DFT results

wurtzite AlN, substitutional sodium impurity at the aluminum site, charge 0, spin 1, about Cs symmetry, nucleus: Al with 4 N at 1.87 to 1.91 Å, 1.91 Å from the atom with the most spin, mean of 2 alike by PBEsol on HSE06 geometries (remark: the isotropic part lacks core polarization) -> isotropic ²⁷Al hyperfine coupling a -8.86 MHz, axial ²⁷Al hyperfine coupling b (A∥ = a + 2b) 0.39 MHz
alpha-Al<sub>2</sub>O<sub>3</sub>, substitutional iridium impurity at the aluminum site, charge +3, spin 3/2, about C3 symmetry, nucleus: Al with 6 O at 1.78 to 2.15 Å, 2.79 Å from the atom with the most spin by r2SCAN on HSE06 geometries (remark: the isotropic part lacks core polarization) -> isotropic ²⁷Al hyperfine coupling a -0.71 MHz, axial ²⁷Al hyperfine coupling b (A∥ = a + 2b) 0.70 MHz